Computed values

At the r2SCAN+rVV10 level, Zn2As2S in P2221 shows a calculated energy gap of 1.1 eV.

According to r2SCAN+D4, YBiO3 in P4/nmm has a magnetization M of 0.0 μ_B/atom.